Simulation summary

ordered W0.5Mo0.5Zn6 (No. 166); DFT-PBEsol; magnetic moment 0.0 Bohr magnetons per atom